Simulation summary

La$_2$MnAgN (P4/mmm) | DFT (r2SCAN) | CIELAB lightness L*: 74 | CIELAB a*: 0.00 | CIELAB b*: 6 | chroma (C*$_{ab}$): 6
C$_4$H$_6$CuO$_6$ (P2$_1$/c) | r2SCAN+rVV10 | magnetic moment at the Cu site: 0.71 Bohr magnetons
BiMnCrO$_6$ (P4$_2$nm) | r2SCAN+U | volume: 11 A^3/atom
Rb$_2$KAu$_3$As$_2$ (R$\bar{3}$m) | hybrid DFT (HSE06) | calculated minimum direct band gap: 1.85 eV | calculated E$_g$ (with SOC): 1.59 eV | calculated direct band gap with SOC: 1.60 eV